## Rh3MgIn2 (space group P-3m1)
MS1 results
E_form: -0.56 eV/atom

## Ti4CN3 (space group P2/m)
r2SCAN+SOC results
E_form: -1.57 eV/atom

## beryllium lithium vanadium oxide BeLiVO4 (space group I-4, no. 82)
LDA results
E_form: -2.71 eV/atom

## strontium tantalum fluoride SrTaF7 (space group P2_1/m, no. 11)
SevenNet-0+D3(BJ) (machine-learned potential) results
E_form: -3.50 eV/atom

## PbSi4C5 (space group Imm2, no. 44)
r²SCAN results
E_form: 0.08 eV/atom

## BaCa3ZnAg (space group Imm2)
PET-OMAD-S (machine-learned potential) results
E_form: -0.14 eV/atom

## Na2TeF6 (space group P-31m, no. 162)
RPA@r2SCAN results
E_form: -2.46 eV/atom

## ZnSb2Te (space group R3m, no. 160)
r2SCAN+rVV10 results
remark: doubtful: it includes the strain energy of another functional's geometry
E_form: -0.17 eV/atom

## strontium platinum phosphide SrPtP (space group P-6m2, no. 187)
RPA@r2SCAN results
E_form: -1.11 eV/atom

## In3Al2N2P3 (space group R3m)
GGA-PBEsol results
E_form: -0.23 eV/atom

## ordered Hg0.375Cd0.625S (space group R3m, no. 160)
MS-B86bl results
remark: doubtful: it includes the strain energy of another functional's geometry
E_form: -0.38 eV/atom

## iridium oxide Ir2O3 (space group R-3c, no. 167)
MACE-MPA-0 (machine-learned potential) results
E_form: -0.38 eV/atom